Simulation summary

YPt₂GaSi (P4/nmm) by DFT (r2SCAN) => intensity reflection coefficient at 450 nm 41 %, intensity reflection coefficient at 550 nm 48 %, intensity reflection coefficient at 633 nm 56 %, intensity reflection coefficient at 650 nm 59 %
CeNiGa (P-62m) by DFT (r2SCAN) => intensity reflection coefficient at 450 nm 53 %, intensity reflection coefficient at 550 nm 50 %, intensity reflection coefficient at 633 nm 53 %, intensity reflection coefficient at 650 nm 55 %
ZrNbMo (Imma) by DFT (r2SCAN) => intensity reflection coefficient at 450 nm 61 %, intensity reflection coefficient at 550 nm 65 %, intensity reflection coefficient at 633 nm 64 %, intensity reflection coefficient at 650 nm 64 %
Ba₂Au₄Zn₃Al (P-4m2) by DFT (r2SCAN) => intensity reflection coefficient at 450 nm 66 %, intensity reflection coefficient at 550 nm 61 %, intensity reflection coefficient at 633 nm 66 %, intensity reflection coefficient at 650 nm 67 %
Zr₃Rh₄ (R-3) by DFT (r2SCAN) => intensity reflection coefficient at 450 nm 49 %, intensity reflection coefficient at 550 nm 51 %, intensity reflection coefficient at 633 nm 54 %, intensity reflection coefficient at 650 nm 54 %
Y₃Ir₂PdIn₂Sn (Amm2) by DFT (r2SCAN) => intensity reflection coefficient at 450 nm 49 %, intensity reflection coefficient at 550 nm 49 %, intensity reflection coefficient at 633 nm 49 %, intensity reflection coefficient at 650 nm 50 %
Sr2Pd4Zn5 (Fmmm) by DFT (r2SCAN) => intensity reflection coefficient at 450 nm 49 %, intensity reflection coefficient at 550 nm 62 %, intensity reflection coefficient at 633 nm 69 %, intensity reflection coefficient at 650 nm 69 %
Zr₂Rh₅In (Pbam) by DFT (r2SCAN) => intensity reflection coefficient at 450 nm 57 %, intensity reflection coefficient at 550 nm 56 %, intensity reflection coefficient at 633 nm 55 %, intensity reflection coefficient at 650 nm 55 %